Q: What does DFT-r2SCAN give for Sr<sub>2</sub>CuO<sub>2</sub>ClBr [I4mm]?
A: The density of states within about 0.2 eV of the Fermi level is 0.120 states/eV per atom.

Task: estimate the LDA+U result for the (010) surface of K2VCl3F [Immm] (4.9 Å film) (remark: not the ground state).
Answer: calculated band gap 2.07 eV

Task: estimate the DFT-PBEsol result for NbCrPt<sub>6</sub> intermetallic [P4/mmm].
Answer: density of states within about 0.4 eV of the Fermi level 0.792 states/eV per atom, spin polarisation near the Fermi level 55.06 % and largest spin moment on one atom 3.210 μB

Q: What does MACE-MPA-0 (machine-learned potential) give for the (11-20) facet of ordered Rb<sub>0.5</sub>K<sub>0.5</sub>AgTe [P-3m1] (11.8 Å film)?
A: The surface energy is 0.29 J/m2.

Task: estimate the PET-MAD-S 1.6 (machine-learned potential) result for yttrium palladium silicide (Y<sub>2</sub>Pd<sub>6</sub>Si) [R-3m].
Answer: shear modulus (Hill average) 41.57 GPa, Young's modulus (Hill average) 113.1 GPa, elastic constant C11 188.7 GPa, elastic constant C12 95.37 GPa, elastic constant C13 114.4 GPa and elastic constant C33 193.1 GPa

Q: What does MACE-MPA-0 (machine-learned potential) give for the (100) facet of yttrium cobalt ruthenium germanide (YCoRuGe<sub>2</sub>) [I-4m2] (10.1 Å film)?
A: The surface energy is 1.65 J/m2.

Task: estimate the DFT-HSE06 result for the neutral Hf self-interstitial in HfZr<sub>2</sub> intermetallic [P6/mmm] (36-atom cell).
Answer: density of states within about 0.4 eV of the Fermi level 0.638 states/eV per atom

Q: What does DFT-HSE06 give for the (010) facet of BaPtZn<sub>3</sub> intermetallic [Cmc2<sub>1</sub>] (12.0 Å film)?
A: The density of states within about 0.2 eV of the Fermi level is 0.405 states/eV per atom.